DFT results

Bi segregated to a substitutional site at the Σ5 (210)[001] STGB in fcc Cu, one Bi atom per 0.14 nm² of boundary, pulled along its normal at 0 K with the lateral lattice held, 30-site bicrystal 3.6 Å across at its narrowest with boundaries 12 Å apart, strain counted from the clean bicrystal's length / r2SCAN / distance between the Cu-Cu neighbours that the load stretches most (at the highest stress) 3.79 Å / radius of the largest void, to the nearest nucleus (at the highest stress) 2.4 Å / largest lateral slip between neighbouring atoms (at the highest stress) 0.2 Å